Simulation summary

When LiBiSCl2 [Cmcm] is calculated with r2SCAN, the formation energy is -1.25 eV atom⁻¹. When PdSeS [Pca21] is calculated with r2SCAN, the formation energy is -0.32 eV atom⁻¹. When WTe2Cl4 [Cm] (spin polarisation off) is calculated with r²SCAN+D4, the formation energy is -0.59 eV atom⁻¹. We ran optB86b-vdW on PbHSI [C2/m] and found that its formation energy is -0.43 eV atom⁻¹.